Simulation summary

| formula | case | method | perpendicular height above the outermost heavy atom of the adsorbate-free substrate [angstrom] |
|---|---|---|---|
| OH-terminated m-HfO2(001) (7.6 bridging OH nm⁻²) | F atom (bonded to Si; F-Si 1.64 Å) of intact adsorbed SiF4, coverage 0.95 per nm² | r2SCAN+rVV10 | 1.7 |